First-principles data

Q: What does LAK on r2SCAN geometries give for a Zn atom (bonded to 4 O; 3.50 Å from the defect) at an O vacancy holding one H (charge -1; as H on metal; the missing O was bonded to 2 In and 1 Ga; nearest metals Ga at 2.0 Å, In at 2.6 Å, In at 2.9 Å, Ga at 2.9 Å and Zn at 3.3 Å) in a-InGaZnO4 (low density, 5.53 g/cc) (remark: such values missed their lab check; a learned potential made the glass; metals trap two of the electrons, and in HSE06 such forms are almost never as stable as charge +1; the sign means little, as η is near 1)?
A: The ⁶⁷Zn NQCC (C_Q) is 14.8 MHz.